Calculated properties

crystal & system & functional & remark & potential energy referenced to the undisturbed surface and a distant projectile [eV] \\
\hline
bare (100) face of Si with tilted dimers in p(2×2) periodicity & one impact of a neutral 25 eV Br atom, impact along the surface normal, target point offset 0.1 Å from the highest Si, initial lateral distances 0.10 Å to top Si and 1.82 Å to subsurface Si (1.4 Å deep), substrate temperature 0 K, at the time of maximum force on the incident particle & r2SCAN meta-GGA & not checked against measurements; one trajectory, not a mean & 4.33 \\